Calculated properties

compound  case  method  remark  solution energy (taking up fluorite CeO2 and giving off monoclinic HfO2) [eV per Ce]  change on doping in the vacuum-level step (face near the dopants minus far face) [eV]
slab model of the orthorhombic Pca21 HfO<sub>2</sub> (100) surface (free-standing, 6 cation layers)  1×2 surface supercell, polar axis c, bare, 1 Ce on the Hf sublattice per 51 Å² cell, dopants in the outermost cation layer  r2SCAN+rVV10  not checked against measurements; includes a lasting rearrangement of the host  -0.329  -0.39